Calculated properties

[rev-vdW-DF2] CH2NH2* → CH2* + NH2* on Si-terminated CoSi2(111) (remark: this method missed its lab check): activation barrier from the adsorbed reactant = 0.64 eV
[scalar-relativistic r2SCAN] isolated neutral Br–I atom pair, Br → I (at rest), vs. E_lab, classical scattering on the repulsive part of V(r), lowest state found (remark: not checked against measurements): nuclear stopping cross section (at 163 eV) = 413 eV Å², nuclear stopping cross section (at 489 eV) = 767 eV Å², nuclear stopping cross section (at 1630 eV) = 1400 eV Å², nuclear stopping cross section (at 4889 eV) = 2190 eV Å²
[DFT-r2SCAN] cubic diamond (C), substitutional O (OC), lowest-energy configuration for each charge state (remark: the spin is unsure): transition level above valence band (+1/0) = 1.47 eV, pressure coefficient of the transition level's height above the valence band (+1/0) = 9 meV/GPa, pressure coefficient of the transition level's depth below the conduction band (+1/0) = -4 meV/GPa
[optB88-vdW//rev-vdW-DF2] elementary step (CH3)3CNH2* + * → (CH3)3CNH* + H* on TaSi2(10-12) with Si termination (remark: not checked against measurements): reaction energy (each species adsorbed separately) = -0.68 eV
[r2SCAN + transition-state theory with a kT/h prefactor] an O dangling bond (backed by one Si) near the interface of SiO2 on Si(001) (model 2), 3.4 Å into the amorphous SiO2 from interface 2, total charge 0, reaction: O-H + H′2 → O-H′ + HH′ (remark: one path at one site in one model; the same calculation in HSE06 missed its lab check): log10 of the zero-point-corrected forward rate per second (at 125 °C) = -18.3, log10 of the zero-point-corrected forward rate per second (at 400 °C) = -5.3, log10 of the zero-point-corrected reverse rate per second (at 125 °C) = -18.6, log10 of the zero-point-corrected reverse rate per second (at 400 °C) = -5.5
[PBEsol+SOC + Landauer transport] bcc Mo(001) / bcc W(001) junction, listed bottom to top, strain ≤ 0.3%, close-packed rows parallel (remark: the same calculation in r2SCAN missed its lab check; an idealized interface): specific resistance = 0.335 fΩ m², mean electron reflection probability (incident from the lower Mo) = 40.5 %, mean electron reflection probability (incident from the upper W) = 9.28 %, Landauer conductance per area = 0.7428 ×10¹⁵ S/m²
[DFT (LDA)] monolayer WSe2 on bilayer MoSe2 with the bottom-to-top stacking sequence AbA CaC AcA, registry given bottom first, anions in caps, strained to a shared lattice constant a (remark: not checked against measurements): lattice constant = 3.247 Å, electrostatic potential step (vacuum above minus below) = 114.2 mV, out-of-plane 2D polarization (positive upward) = 1.011 pC/m
[DFT-HSE06] (Ca, Nb)-codoped w-GaN with Ca on 33.3% and Nb on 16.7% of cation sites, zero pressure, one Ga24Ca16Nb8N48 SQS, single-domain state (remark: the same calculation in r2SCAN+rVV10 missed its lab check; functionals disagree widely): piezoelectric constant d33,f of a clamped film (along c) = 1.11 pm/V